DFT results

We ran hybrid DFT (HSE06) on monoclinic O3 S1 (P2$_{1}$/c) and found that its calculated band gap E$_{g}$ is 7.49 eV.

When cubic F6 K3 Tl1 (Pn-3) is calculated with hybrid DFT (HSE06), the calculated band gap E$_{g}$ is 5.79 eV.

We ran hybrid DFT (HSE06) on orthorhombic F2 Ge1 Mg1 O2 (Cmmm) and found that its calculated band gap E$_{g}$ is 5.52 eV.

When monoclinic Al1 O3 Sc1 (C2/m) is calculated with DFT (r2SCAN), the calculated band gap E$_{g}$ is 4.76 eV.

We ran hybrid DFT (HSE06) on monoclinic Li2 O3 Pb1 (C2/m) and found that its calculated band gap E$_{g}$ is 2.96 eV.

When hexagonal In1 Nb1 S2 (P-6m2) is calculated with hybrid DFT (HSE06), the calculated band gap E$_{g}$ is 0.00 eV.

When orthorhombic As1 Cs1 O3 (Pma2) is calculated with hybrid DFT (HSE06), the calculated band gap E$_{g}$ is 5.05 eV.

We ran DFT (r2SCAN) on orthorhombic O6 W1 Y2 (P2$_{1}$2$_{1}$2$_{1}$) and found that its calculated band gap E$_{g}$ is 3.91 eV.

When tetragonal Ca1 Cu2 O2 (I4$_{1}$/amd) is calculated with hybrid DFT (HSE06), the calculated band gap E$_{g}$ is 2.81 eV.

We ran hybrid DFT (HSE06) on triclinic ZnMoO$_{4}$·H$_{2}$O (P-1) and found that its calculated band gap E$_{g}$ is 5.14 eV.

When CsSn5 (P6/mmm) is calculated with r2SCAN+rVV10, the calculated band gap E$_{g}$ is 0.00 eV.

When monoclinic Cu1 S2 Tb1 (P2$_{1}$/c) is calculated with hybrid DFT (HSE06) (remark: 4f levels left out), the calculated band gap E$_{g}$ is 2.19 eV.